Calculated properties

| crystal | case | method | remark | result |
|---|---|---|---|---|
| a Si dangling bond (backed by three N) with As in place of the Si near the interface of Si3N4 on the polar faces of Al0.25Ga0.75N | 1.0 Å into the amorphous Si3N4 from interface 2, the N face, (000-1), of Al0.25Ga0.75N against Si3N4 | DFT (r2SCAN) | one site in one model; shallow levels aren't counted; includes a wider rearrangement of the stack | stable charge state at the VBM of Al0.25Ga0.75N 1 e; stable charge state at the CBM of Al0.25Ga0.75N -1 e |
| borophosphosilicate glass (BPSG) with 3 B and 2 P atoms per 14 Si atoms (Si28B6P4O75 cell) | reaction P-O + CH3OH → P-OCH3 + H-O of one molecule with one P-O bond, single bond site chosen for a low-lying transition state (P–O, 1.58 Å), P attacked with 4 O bonded, O leaving with 1 P and 1 Si bonded at 137° to the bond, molecule in place but unreacted | r2SCAN+rVV10 | the glass is a bond-switching model | Bader charge on the attacked P atom 3.77 e; AIM charge on the departing oxygen atom -1.59 e; Bader charge on the O atom of the molecule -1.22 e; Bader charge on the transferred H atom 0.65 e |
| amorphous In-Ga oxide (In:Ga = 1:1) | O atom (bonded to 3 Ga; 3.79 Å from the defect) at two interstitial H from a split H2 (charge 0; as one H on metal and a hydroxyl; the metals nearest to either H are In at 1.8 Å, Ga at 2.3 Å, In at 2.7 Å, In at 2.7 Å and In at 2.8 Å) | DFT (r2SCAN) | such values missed their lab check; a learned potential made the glass | nuclear quadrupole coupling constant C_Q of ¹⁷O 6.12 MHz; EFG asymmetry parameter η 0.48 |
| Ge(110) surface with each topmost Ge atom bonded to one H atom | etch step (*Ge)(*GeH)GeF2 + HF(g) + H2O(g) → (*GeH)GeF3 + *GeH + H2O(g) (HF breaking the Ge-Ge back bond, with H2O as the proton's relay; once the site has reacted with 1 HF), periodic slab with a lateral area of 1.36 nm² | r2SCAN+rVV10 | other bonds change too | ZPE correction to the activation energy from the adsorbed state -0.15 eV; zero-point energy correction to the TS energy with respect to the isolated reactants 0.02 eV; zero-point energy correction to the reaction energy from separated reactants to separated products -0.03 eV |